rVV10 predicts that C22H25Br2NO2S2Si (space group P-1) has a formation enthalpy of -0.2 eV/atom.
GGA-PBEsol predicts that PbSn4Se5 (space group C2/m) has a formation enthalpy of -0.5 eV/atom.